With r2SCAN+rVV10, we obtain for In4GaPAs4 (Cm) a mean electron effective mass of 0.03 electron masses.
Calculations on Ba4CaF10 (I4/m) with HISS+SOC yield a mean electron effective mass of 0.53 electron masses.
With GGA-PBEsol, we obtain for TiSiC2 (P-4m2) (remark: doubtful: the gap is so narrow that the bands may be inverted) a mean electron effective mass of 0.44 electron masses.
With r2SCAN+D3(BJ), we obtain for Cs4RuO4 (I4/m) (remark: not the ground state) a mean electron effective mass of 5.24 electron masses.